Computed values

With optB88-vdW//r2SCAN+rVV10, we obtain for the reaction Hf(MeCp)2Me2 → C14H19Hf* + H* (by C-H scission; Hf(MeCp)2Me2 = dimethylbis(methylcyclopentadienyl)hafnium) at a full inhibitor layer of aniline (bound by aniline → C6H6N* + ½ H2; 2.7 per nm²) on clean (110) surface of tungsten (cell footprint 1.48 nm²) (remark: not checked against measurements) a transition-state energy (relative to the separated reactants) of 0.55 eV, an activation barrier (from the adsorbed state) of 1.58 eV, a shift of the transition-state energy by the inhibitor (inhibited less uninhibited surface, each at its best site) of 2.21 eV and a reaction energy (from the separated reactants to the adsorbed products) of -0.20 eV.
With rev-vdW-DF2//r2SCAN+rVV10, we obtain for the reaction CCTBA → Co2(CO)6* + C6H10* (CCTBA = dicobalt hexacarbonyl tert-butylacetylene) at a full inhibitor layer of aniline (bound by aniline → C6H6N* + ½ H2; 4.5 per nm²), less one molecule per cell, on bare TiN(100) surface (cell footprint 1.78 nm²) (remark: not checked against measurements; from a constrained structure, not a true saddle; its electronic state is in doubt; the inhibitors move aside, over an unknown barrier) a transition-state energy (relative to the separated reactants) of 4.89 eV and an activation barrier (from the adsorbed state) of 5.61 eV.
With r2SCAN+rVV10, we obtain for the reaction MoCl5 → MoCl4* + Cl* at a full inhibitor layer of (dimethylamino)trimethylsilane (bound by SiMe3(NMe2) → SiC5H14N* + ½ H2; 2.2 per nm²) on clean (10-10) surface of ruthenium (cell footprint 0.92 nm²) (remark: not checked against measurements; r2SCAN+rVV10's magnetism here may be an artefact) a transition-state energy (relative to the separated reactants) of -5.17 eV, an activation barrier (from the adsorbed state) of 0.37 eV, a shift of the transition-state energy by the inhibitor (inhibited less uninhibited surface, each at its best site) of 1.96 eV and a reaction energy (from the separated reactants to the adsorbed products) of -5.20 eV.
With rev-vdW-DF2//r2SCAN+rVV10, we obtain for the reaction Ru(EtCp)2 → Ru(EtCp)* + EtCp* (Ru(EtCp)2 = bis(ethylcyclopentadienyl)ruthenium) at a full inhibitor layer of 1,2-ethanedithiol (bound by ethanedithiol → C2H5S2* + ½ H2; 6.1 per nm²), less one molecule per cell, on clean (111) surface of copper (cell footprint 1.48 nm²) (remark: not checked against measurements; a surface atom is drawn up, over an unknown barrier; from a constrained structure, not a true saddle; the reference layer relaxed to a lower form) a transition-state energy (relative to the separated reactants) of 2.85 eV and an activation barrier (from the adsorbed state) of 3.60 eV.
With HSE06-D3(BJ)//r2SCAN+rVV10, we obtain for the reaction O-H* + ZnEt2 → O-ZnEt* + C2H6 (ZnEt2 = diethylzinc) at a full inhibitor layer of aniline (bound by aniline + OH* → C6H6N* + H2O; 4.5 per nm²) on a-Al2O3 slab with 7.2 surface OH per nm² (cell footprint 1.11 nm²) (remark: not checked against measurements; one patch of a glass that a learned potential made; the slab has a lower form) a transition-state energy (relative to the separated reactants) of 1.51 eV, an activation barrier (from the adsorbed state) of 2.01 eV, a shift of the transition-state energy by the inhibitor (inhibited less uninhibited surface, each at its best site) of 2.15 eV, a reaction energy (from the separated reactants to the adsorbed products) of -1.17 eV and a reaction energy (from the separated reactants to the separated products) of -0.93 eV.
Calculations on the reaction O-[C3H9Si]* + Ru(EtCp)2 → O-Ru(EtCp)* + [C3H9Si]EtCp (Ru(EtCp)2 = bis(ethylcyclopentadienyl)ruthenium) at a full inhibitor layer of (dimethylamino)trimethylsilane (bound by SiMe3(NMe2) + H* → SiC3H9* + C2H7N; 3.1 per nm²), less one molecule per cell, on hydroxylated monoclinic HfO2(-111), with 2.3 terminal OH and 2.3 bridging OH per nm² (1.31 nm² cell) with ωB97M-V//r2SCAN+rVV10 (remark: not checked against measurements; from a constrained structure, not a true saddle; the reference layer relaxed to a lower form) yield a transition-state energy (relative to the separated reactants) of 4.05 eV and an activation barrier (from the adsorbed state) of 4.96 eV.
Calculations on the reaction O-H* + Ru(acac)2(CO)2 → O-Ru(acac)(CO)2* + Hacac (Ru(acac)2(CO)2 = bis(acetylacetonato)dicarbonylruthenium) at a full inhibitor layer of bis(dimethylamino)dimethylsilane (bound by SiMe2(NMe2)2 + H* → SiC4H12N* + C2H7N; 2.1 per nm²) on a-SiO2 slab with 4.1 surface OH per nm² (cell footprint 1.45 nm²) with rev-vdW-DF2//r2SCAN+rVV10 (remark: not checked against measurements; one patch of a glass that a learned potential made; the slab has a lower form; the top may be a constrained point on the way into the layer) yield a transition-state energy (relative to the separated reactants) of 1.51 eV and a shift of the transition-state energy by the inhibitor (inhibited less uninhibited surface, each at its best site) of 1.65 eV.
Calculations on the reaction [C2H5O]* + HfCl4 → Cl* + [C2H5O]HfCl3 at a full inhibitor layer of ethanol (bound by EtOH + OH* → C2H5O* + H2O; 3.4 per nm²) on amorphous MoO3 with 4.1 OH/nm² (model of the native oxide on Mo) (cell footprint 1.46 nm²) with optB88-vdW//r2SCAN+rVV10 (remark: not checked against measurements; from a constrained structure, not a true saddle; one patch of a glass that a learned potential made) yield a transition-state energy (relative to the separated reactants) of -0.65 eV and an activation barrier (from the adsorbed state) of 1.04 eV.